Calculated properties

Within r2SCAN+D3(BJ), Se4O9 (space group R-3, No. 148) (under biaxial strain of -3% in the (0001) plane, other dimensions fixed) (remark: without LO-TO splitting) is found to have a highest Γ-point phonon frequency of 802 cm-1.
CaAuAl (space group P4/nmm, No. 129) was studied in HSE (remark: without LO-TO splitting), where its highest Γ-point phonon frequency equals 273 cm-1.
Within PET-OMat-S (machine-learned potential), ordered Cu2Si0.5Ge0.5Te3 (space group Cm, No. 8) (remark: without LO-TO splitting) is found to have a highest Γ-point phonon frequency of 328 cm-1.
ScCd3AlO6 (space group R3m) was studied in GGA-PBEsol (remark: without LO-TO splitting), where its highest Γ-point phonon frequency equals 689 cm-1.